Simulation summary

[PET-OMat-S (machine-learned potential)] Ni2AgCuIn2 (space group P-6m2): lowest optical phonon at the zone centre (negative if imaginary) = -64.58 cm⁻¹
[PET-OMat-S (machine-learned potential)] Ba₄Zn₆AlTlSn₈ (space group I4̄2m, tetragonal): lowest optical phonon at the zone centre (negative if imaginary) = 44.19 cm⁻¹
[DFT-PBEsol] Cs₄CdZnSn₂ (space group C2/m, monoclinic): lowest optical phonon at the zone centre (negative if imaginary) = 30.00 cm⁻¹
[DFT (r2SCAN)] HfMo2 (space group Fd-3m): lowest optical phonon at the zone centre (negative if imaginary) = 142.7 cm⁻¹
[DFT-PBEsol] NbWMn₄ (space group P3̄m1, trigonal): lowest optical phonon at the zone centre (negative if imaginary) = 91.12 cm⁻¹
[DFT-PBEsol] CuAg₃ (space group Pm3̄m, cubic): lowest optical phonon at the zone centre (negative if imaginary) = 115.2 cm⁻¹
[DFT-PBEsol] RbMgLiTe2 (space group I-4m2): lowest optical phonon at the zone centre (negative if imaginary) = 51.29 cm⁻¹, mean electronic relative permittivity = 5.080, long-wavelength refractive index (mean over directions) = 2.254, birefringence (extraordinary less ordinary index) = -0.072
[SevenNet-l3i5 (machine-learned potential)] Ca4SiGe3 (space group Cm): lowest optical phonon at the zone centre (negative if imaginary) = 77.50 cm⁻¹
[PET-OMAD-S (machine-learned potential)] Sc₅In₄Sn (space group P4/mmm, tetragonal): lowest optical phonon at the zone centre (negative if imaginary) = 43.21 cm⁻¹
[DFT-PBEsol] Sr₂GaTaO₆ (space group I4/m, tetragonal): lowest optical phonon at the zone centre (negative if imaginary) = 13.05 cm⁻¹, mean electronic relative permittivity = 4.561, long-wavelength refractive index (mean over directions) = 2.136, birefringence (extraordinary less ordinary index) = 0.015
[MACE-MPA-0 (machine-learned potential)] LaBiO₂ (space group R3̄m, rhombohedral): lowest optical phonon at the zone centre (negative if imaginary) = 32.58 cm⁻¹
[HSE06+D3(BJ)] C₅Cl₂BrI₂N (space group P2₁/c, monoclinic): lowest optical phonon at the zone centre (negative if imaginary) = 14.68 cm⁻¹
[MACE-MPA-0 (machine-learned potential)] FeRhCu (space group P4/nmm, tetragonal): lowest optical phonon at the zone centre (negative if imaginary) = 80.40 cm⁻¹
[PET-OMAD-S (machine-learned potential)] Zr₆PdSn (space group P3, trigonal): lowest optical phonon at the zone centre (negative if imaginary) = 57.94 cm⁻¹
[MACE-MPA-0 (machine-learned potential)] Sr₂RhCdN (space group P4/mmm, tetragonal): lowest optical phonon at the zone centre (negative if imaginary) = 24.41 cm⁻¹
[EAM (force field)] Ti₅Mo₄Al (space group P4/mmm, tetragonal): lowest optical phonon at the zone centre (negative if imaginary) = 66.78 cm⁻¹